wurtzite AlN:Zr with 6.25% cation-site substitution and 2.08% of cation sites vacant for charge compensation, (0001) film at +1% biaxial strain, one quasi-random Al44Zr3N48 cell, single domain | DFT (r2SCAN) (remark: the same calculation in r2SCAN+rVV10 missed its lab check) | piezoelectric constant d33,f of a clamped film (along its normal): 7.50 pm/V